Calculated properties

crystal, system, theory, remark, result
"methylated amorphous SiO2 (a model of SiOCH), with 2.8 Si-CH3 and 1.4 OH per nm²", "reaction Ru(PhEt)(Et-chd) → Ru(PhEt)* + Et-chd (Ru(PhEt)(Et-chd) = (1-ethyl-1,4-cyclohexadiene)(ethylbenzene)ruthenium) at a full inhibitor layer of bis(dimethylamino)dimethylsilane (bound by SiMe2(NMe2)2 + H* → SiC4H12N* + C2H7N; 0.7 per nm²), 1.45 nm² cell, gas at 10 Pa", transition-state theory on ωB97M-V//r²SCAN+rVV10, not checked against measurements; a spectator ligand has slipped on or left its metal; no saddle was found; one patch of a glass that a learned potential made; the products lie above the transition state; the slab may have a lower form; with estimated vibrations, "common logarithm of the net per-site reaction rate in s⁻¹ at 150 °C, competition from other reactions ignored -35.9; common logarithm of the net per-site reaction rate in s⁻¹ at 250 °C, competition from other reactions ignored -29.0; common logarithm of the net per-site reaction rate in s⁻¹ at 350 °C, competition from other reactions ignored -24.3"
amorphous In-Zn mixed oxide with a molar In-to-Zn ratio of 1:3, "Zn atom (bonded to 4 O; to 5 O without the defect; 3.30 Å from the defect) at interstitial H (charge -1; as a hydroxyl; nearest metals Zn at 2.4 Å, Zn at 2.5 Å, Zn at 2.6 Å, Zn at 2.6 Å and Zn at 2.7 Å)", HSE06 on r²SCAN geometries, "such values missed their lab check; a learned potential made the glass; it may ionize in a larger cell; metals trap two of the electrons, and in HSE06 such forms are almost never as stable as charge +1; the sign means little, as η is near 1", ⁶⁷Zn quadrupolar coupling constant C_Q -11.0 MHz
gaseous TiMeCl3, -, PBE0-D3(BJ), -, "Ti-C bond distance, center to ligand 2.021 angstrom; Ti-Cl bond distance, center to ligand 2.178 angstrom; q(Ti) of the central atom, IAO 1.25 e; Q_Bader of the central Ti 2.01 e"
"GaN in the flat-layer P6_3/mmc-type hexagonal structure (planarity imposed), with Mg on 25% and Ta on 12.5% of cation sites", "fully relaxed, single Ga30Mg12Ta6N48 SQS", r2SCAN meta-GGA, the same calculation in HSE06 missed its lab check, computed E_gap (counting any defect levels) 1.64 eV
reaction Ti(cyclo[CCHCHCHCH])(N(CH3)2)3* → Ti(N(CH3)2)3* + cyclo[CCHCHCHCH]* on Al-terminated Al3Ti(110), -, RPBE//rev-vdW-DF2, "the barrier may be too low, as DFT didn't follow the whole path", forward activation barrier from the adsorbed reactant 0.66 eV
"Cu_6/Si(100)-(2×1) with each dimer capped by one NH2 and one H, all NH2 groups lying along one side of the row", "minimum-energy configuration found, non-reacted with the surface", rev-vdW-DF2, "the same calculation in r2SCAN+rVV10 missed its lab check; an atom lies within the surface; a larger cell may hold a lower, longer shape; rests on an intact structure that is metastable against reacting with the surface", "E_f/atom, referenced to the bulk metal 1.00 eV; E_b = (E_slab + n E_atom − E_cluster/slab)/n 2.60 eV; reaction energy for dissociation into adsorbed fragments of 4 and 2 atoms 0.93 eV; reaction energy for dissociation into adsorbed fragments of 3 and 3 atoms 0.62 eV"
indium-doped tetragonal ZrO2 (space group P42/nmc) with In on 6.25% of its cation sites and compensating vacancies on 1.56% of its O sites, "fully relaxed, single Zr30In2O63 SQS", HSE06 hybrid DFT, not checked against measurements, tr(ε_∞)/3 4.69
gaseous SiH3(NC4H8)⁺, "doublet, cation of: (pyrrolidino)silane", ωB97X-D3(BJ), -, charge on the Si atom from Hirshfeld population analysis (HPA) 0.48 e; Hirshfeld partial charge of each terminal H ligand at the Si center -0.03 e; Hirshfeld charge on the pyrrolidino ligand 0.61 e; unpaired spin population on silicon from Hirshfeld analysis 0.04; spin population (Hirshfeld) of each terminal hydrogen attached to the central silicon 0.03; Hirshfeld spin population on the pyrrolidino ligand 0.93